When a neutral Mg antisite on the Rh site in Mg6 Pt1 Rh1 [C2/m, No. 12] (32-atom host supercell, chemical potentials taken from the elemental phases) is calculated with MS0 (remark: doubtful: it includes the strain energy of another functional's geometry), the defect formation energy is 1.4 eV.
When a neutral Ir vacancy defect in Ir4 Ni5 [I4/mmm, No. 139] (Ni-rich limit, 27-atom supercell) is calculated with PBEsol, the defect formation energy is 2.2 eV.
When a neutral Pb vacancy defect (site 1 of 3) in ordered PbSe0.25Te0.75 [Pmmm, No. 47] (32-atom host supercell, chemical potentials taken from the elemental phases) is calculated with vdW-DF2 (remark: doubtful: it includes the strain energy of another functional's geometry), the defect formation energy is 1.9 eV.
When a neutral Pd antisite on the In site in In4 Mg5 Pd4 [P-1, No. 2] (26-atom host supercell, chemical potentials taken from the elemental phases) is calculated with r2SCAN, the defect formation energy is -0.1 eV.
We ran OFR2 on a neutral Au antisite on the Ca site in Au1 Ca2 Cu1 P2 [P-6m2, No. 187] (24-atom host supercell, chemical potentials taken from the elemental phases) (remark: doubtful: it includes the strain energy of another functional's geometry) and found that its defect formation energy is 3.3 eV.
We ran HSE06 on a neutral Cr vacancy defect in Cr1 Na2 O4 [I-42m, No. 121] (28-atom host supercell, chemical potentials taken from the elemental phases) (remark: doubtful: it includes the strain energy of another functional's geometry) and found that its defect formation energy is 14.2 eV.
We ran HSE06 on a neutral Zr vacancy defect (15-fold site) in Al1 S1 Zr3 [Cmcm, No. 63] (30-atom host supercell, chemical potentials taken from the elemental phases) (remark: doubtful: it includes the strain energy of another functional's geometry) and found that its defect formation energy is 3.1 eV.
We ran BEEF-vdW on a neutral Al vacancy in LaPd2Al3 [P6/mmm] (36-atom cell, from the pure elements) (remark: doubtful: it includes the strain energy of another functional's geometry) and found that its defect formation energy is 1.8 eV.
When a neutral Zn vacancy (site 1 of 3) in CdZn3Te4 [P1] (32-atom cell, from the pure elements) is calculated with r2SCAN, the defect formation energy is 2.7 eV.
When a neutral Al antisite on the Pd site in Al1 Cu1 Pd1 Zn1 [P4mm, No. 99] (32-atom host supercell, chemical potentials taken from the elemental phases) is calculated with PET-OMAD-S (machine-learned potential), the defect formation energy is 1.4 eV.
We ran PET-OMat-S (machine-learned potential) on a neutral native Sn interstitial in Ag4 Ga1 Sn1 [C2/m, No. 12] (24-atom host supercell, chemical potentials taken from the elemental phases) and found that its defect formation energy is 1.0 eV.
When a neutral native S interstitial in Cs1 O8 S2 V1 [P-3, No. 147] (36-atom host supercell, chemical potentials taken from the elemental phases) is calculated with r²SCAN+D3(BJ) (remark: doubtful: it includes the strain energy of another functional's geometry), the defect formation energy is 2.4 eV.
We ran PET-OMat-S (machine-learned potential) on a neutral Te antisite on the Pd site in Pd1 Te4 Ti1 [P-3m1, No. 164] (24-atom host supercell, chemical potentials taken from the elemental phases) (remark: doubtful: it includes the strain energy of another functional's geometry) and found that its defect formation energy is 1.7 eV.
When the neutral O interstitial in Ca1 La2 N1 Sb1 [P4/mmm, No. 123] (30-atom host supercell, chemical potentials taken from the elemental phases) is calculated with MACE-MPA-0 (machine-learned potential), the defect formation energy is -4.1 eV.
We ran PBEsol on a neutral Zn vacancy defect in Ba1 Sr2 Zn1 [C2/m, No. 12] (32-atom host supercell, chemical potentials taken from the elemental phases) and found that its defect formation energy is 0.7 eV.
We ran r2SCAN on a neutral La antisite on the Pt site in La1 P2 Pt2 Sr1 [P63/mmc, No. 194] (48-atom host supercell, chemical potentials taken from the elemental phases) and found that its defect formation energy is 2.5 eV.